H at an interstitial site near the interface between (001)-oriented silicon and its SiO2 overlayer in model 3, 1.3 Å into the amorphous SiO2 from interface 1, bonded to 1 Si at charge +1, bonded to 1 Si at charge -1 by r²SCAN (remark: one site in one model; shallow levels aren't counted) => thermodynamically stable charge state across the entire band gap of Si 1 e
cubic platinum (#225), close-packed ledge of type A, with a fourfold microfacet, on (111)-oriented surfaces, unreconstructed, one layer high, from the vicinal (223) surface with terraces 11.2 Å wide by GGA-PBEsol (remark: the same calculation in r2SCAN+rVV10 missed its lab check) => step energy per repeat unit along the edge 378 meV, step line energy 136.5 meV/Å
cubic tantalum monocarbide (#225), random substitution of tantalum by molybdenum, 12.0 per 100 lattice sites, or 24% of the Ta sites, atoms at rest, averaged over directions by LDA + Kubo-Greenwood on PBEsol geometries => residual resistivity ρ0 67.2 micro-ohm cm, ratio of residual resistivity ρ0 to defect content 5.6 μΩ cm per % of sites
amorphous In-Ga oxide (In:Ga = 2:1), O atom (bonded to 2 In and 1 Ga; 2.43 Å from the defect) at an O vacancy (charge +2; the missing O was bonded to 4 In; nearest metals In at 1.8 Å, In at 2.3 Å, In at 2.5 Å, In at 2.8 Å and Ga at 3.5 Å) by LAK on r²SCAN geometries (remark: such values missed their lab check; a learned potential made the glass; includes a lasting rearrangement of the glass) => ¹⁷O QCC (C_Q) 4.08 MHz